Within DFT (PBEsol), Ba2AlSiP in P21/m, #11 is found to have a formation energy of -0.63 eV/atom.
Within DFT (r2SCAN), Cs4Sn2Cl4IBr3 in Amm2, #38 (remark: doubtful: the k-mesh, or the interpolation on it, may be too coarse) is found to have an onset of strong absorption (10 per μm) of 2.086 eV, a reflectance at 589 nm of 18.85 %, a refractive index at 589 nm of 2.406 and an extinction coefficient at 589 nm of 0.508.